{"formula": "Li6S2Se", "sg": "I4/mmm", "case": "(001)-plane biaxial strain: +1.5%, cell clamped out of plane", "xc": "HSE06", "theoretical band gap [eV]": 4.12}
{"formula": "Zr2CN", "sg": "Pmmn", "case": "at the lattice parameters of Nb2CN", "xc": "r2SCAN+SOC", "theoretical band gap [eV]": 0.00}
{"formula": "Sr2Ca2Mg2Sb3As", "sg": "Cm", "xc": "r2SCAN+D3(BJ)", "theoretical band gap [eV]": 1.01}
{"formula": "LaPdAuZn", "sg": "R3m", "case": "at the lattice parameters of LaPdCuZn", "xc": "MS2", "theoretical band gap [eV]": 0.00}
{"formula": "Gd3RhZn2", "sg": "P4/mmm", "xc": "LDA", "theoretical band gap [eV]": 0.00}
{"formula": "CaIrRhO6", "sg": "P312", "case": "at the lattice parameters of BaIrRhO6", "xc": "MS-PBEl", "theoretical band gap [eV]": 0.00}
{"formula": "rock-salt aluminum arsenide", "xc": "HSE06", "theoretical band gap [eV]": 0.00, "measured": "AlAs (F-43m): band gap 2.17 eV (298 K)"}
{"formula": "NbRuMo4", "sg": "Cmm2", "xc": "HSE06", "theoretical band gap [eV]": 0.00}